Simulation summary

## BeGa2Se4 in I-42m
DD-RSH-CAM with spin-orbit coupling results
theoretical minimum direct energy gap less the fundamental gap with the dielectric-dependent range-separated hybrid DD-RSH-CAM: 0.00 eV